At the r2SCAN level, a complex of a La atom occupying a Zr lattice site and a missing O atom (LaZr–VO) in ordered Hf₀.₅Zr₀.₅O₂ [Pc] (O site, 1 Hf + 2 Zr neighbours at a mean 2.11 Å, net moment 0 μB at charge +1 and 1 μB at charge 0) (remark: such barriers missed their lab check, and real ones can be far lower) shows a Marcus capture barrier (electron capture at charge +1) of 0.02 eV.

At the DD-r2SCAN level, B on Si's site next to interstitial Mn in diamond cubic Si [Fd-3m] (net spin 5 μB at charge +1 and 4 μB at charge 0) (remark: such barriers missed their lab check, and real ones can be far lower) shows a Marcus capture barrier (electron capture at charge +1) of 0.52 eV, a classical capture barrier from the configuration-coordinate curves (hole capture at charge 0) of 1.05 eV and a Marcus capture barrier (hole capture at charge 0) of 1.19 eV.